Cd2 Ge1 Se4 (space group I-42m) was studied in MS1 (remark: doubtful: it includes the strain energy of another functional's geometry), where its energy relative to the Aem2 structure equals -74.47 meV/atom.